Calculated properties

Crystal & Symmetry & System & Method & Result \\
\hline
ordered CdSnAs1.5P0.5 & #5 & (20-1) facet & r2SCAN+rVV10 & surface formation energy 0.73 J m-2 \\
Ba3MgTaNbO9 & #156 & - & hybrid DFT (HSE06) & calculated band gap Eg 4.52 eV \\